{"compound": "amorphous WO3 with an OH density of 4.1 nm⁻², as a model of native W oxide", "system": "H2 adsorbed on a full inhibitor layer of 3-hexyne (bound by hexyne + H* → C6H11*; 2.7 per nm²), lateral cell area 1.46 nm², under 10 Pa of gas", "method": "transition-state theory on r²SCAN+rVV10", "remark": "this method missed its lab check on layers' densities and losses; one patch of a glass that a learned potential made", "log10 of the equilibrium fractional coverage by the intact molecule, ignoring reactions (250 °C)": -8.5}
{"compound": "a-HfO2 at 6.7 OH nm⁻² with surface-bound O-MoH(C5H5)2* from the Cp2MoH2 + O-H* step with H2 elimination", "system": "H2 adsorbed, lateral cell area 1.19 nm², under 10 Pa of gas", "method": "transition-state theory on optB88-vdW//r²SCAN+rVV10", "remark": "not checked against measurements; one patch of a glass that a learned potential made; the reference surface relaxed to a lower form", "log10 of the equilibrium fractional coverage by the intact molecule, ignoring reactions (250 °C)": -7.6}
{"compound": "a-SiO2 (4.1 OH/nm²)", "system": "MoCl5 adsorbed on a full inhibitor layer of (dimethylamino)dimethyl(octyl)silane (bound by SiMe2(nOct)(NMe2) + H* → SiC10H23* + C2H7N; 2.8 per nm²), lateral cell area 1.45 nm², under 10 Pa of gas", "method": "transition-state theory on rev-vdW-DF2//r²SCAN+rVV10", "remark": "not checked against measurements; one patch of a glass that a learned potential made; the slab has a lower form; with estimated vibrations", "log10 of the equilibrium fractional coverage by the intact molecule, ignoring reactions (400 °C)": -7.6}
{"compound": "TiN(100) (clean surface)", "system": "dicarbonyl(cyclopentadienyl)(ethyl)ruthenium adsorbed on a full inhibitor layer of butanethiol (bound by BuSH → C4H9S* + ½ H2; 5.6 per nm²), less one molecule per cell,, lateral cell area 1.78 nm², under 10 Pa of gas", "method": "transition-state theory on rev-vdW-DF2//r²SCAN+rVV10", "remark": "not checked against measurements; its electronic state is in doubt; the reference layer relaxed to a lower form; with estimated vibrations", "log10 of the equilibrium fractional coverage by the intact molecule, ignoring reactions (250 °C)": -10.8}
{"compound": "pristine Ru(0001)", "system": "tricarbonyl(trimethylenemethane)ruthenium adsorbed on a full inhibitor layer of CF3C2H4SH (bound by CF3C2H4SH → C3H4SF3* + ½ H2; 5.7 per nm²), less one molecule per cell,, lateral cell area 1.57 nm², under 10 Pa of gas", "method": "transition-state theory on optB88-vdW//r²SCAN+rVV10", "remark": "not checked against measurements; the reference layer relaxed to a lower form; with estimated vibrations", "log10 of the equilibrium fractional coverage by the intact molecule, ignoring reactions (250 °C)": -6.4}
{"compound": "pristine W(110)", "system": "HfI4 adsorbed on a full inhibitor layer of butanethiol (bound by BuSH → C4H9S* + ½ H2; 6.1 per nm²), lateral cell area 1.48 nm², under 10 Pa of gas", "method": "transition-state theory on optB88-vdW//r²SCAN+rVV10", "remark": "not checked against measurements; with estimated vibrations", "log10 of the equilibrium fractional coverage by the intact molecule, ignoring reactions (250 °C)": -9.3}
{"compound": "pristine Cu(111)", "system": "(1-ethyl-1,4-cyclohexadiene)(ethylbenzene)ruthenium adsorbed on a full inhibitor layer of acetic acid (bound by AcOH → C2H3O2* + ½ H2; 6.7 per nm²), lateral cell area 1.48 nm², under 10 Pa of gas", "method": "transition-state theory on r²SCAN+rVV10", "remark": "not checked against measurements; with estimated vibrations", "log10 of the equilibrium fractional coverage by the intact molecule, ignoring reactions (250 °C)": -10.2}
{"compound": "amorphous Al2O3 surface with 7.2 F atoms per nm²", "system": "(1-ethyl-1,4-cyclohexadiene)(ethylbenzene)ruthenium adsorbed, lateral cell area 1.11 nm², under 10 Pa of gas", "method": "transition-state theory on rev-vdW-DF2//r²SCAN+rVV10", "remark": "not checked against measurements; one patch of a glass that a learned potential made; the slab has a lower form", "log10 of the equilibrium fractional coverage by the intact molecule, ignoring reactions (250 °C)": -3.4}
{"compound": "amorphous Si3N4 with 4.3 NH2 and 4.3 NH per nm²", "system": "H2O adsorbed on a full inhibitor layer of butyltrihydroxysilane (bound by Si(nBu)(OH)3 + NH2* → SiC4H11O3* + NH3; 3.4 per nm²), 1.16 nm² cell, gas at 10 Pa", "method": "transition-state theory on optB88-vdW//r²SCAN+rVV10", "remark": "r2SCAN+rVV10 missed its lab check on layers' densities and losses; one patch of a glass that a learned potential made; the slab has a lower form", "log10 of the equilibrium fractional coverage by the intact molecule, ignoring reactions (250 °C)": -7.3}
{"compound": "Mo(110), with half a layer of O in threefold hollows (2×1)", "system": "tricarbonyl(trimethylenemethane)ruthenium adsorbed on a full inhibitor layer of aniline (bound by aniline → C6H6N* + ½ H2; 3.9 per nm²), 1.82 nm² cell, gas at 10 Pa", "method": "transition-state theory on optB88-vdW//r²SCAN+rVV10", "remark": "not checked against measurements; with estimated vibrations", "log10 of the equilibrium fractional coverage by the intact molecule, ignoring reactions (250 °C)": -8.9}
{"compound": "pristine Co(0001)", "system": "bis(ethylcyclopentadienyl)ruthenium adsorbed on a full inhibitor layer of butylphosphonic acid (bound by BuPO3H2 → PC4H10O3* + ½ H2; 5.4 per nm²), less one molecule per cell,, lateral cell area 1.47 nm², under 10 Pa of gas", "method": "transition-state theory on rev-vdW-DF2//r²SCAN+rVV10", "remark": "not checked against measurements; with estimated vibrations", "log10 of the equilibrium fractional coverage by the intact molecule, ignoring reactions (250 °C)": -8.6}